[r2SCAN] cesium silver gallium fluoride (Cs2AgGaF6) (space group Fm-3m, #225): static ε_r = 7.5
[r2SCAN] InGaZnO4 (space group R3m), -1.5% uniaxial strain along [1-100]: static ε_r = 10.5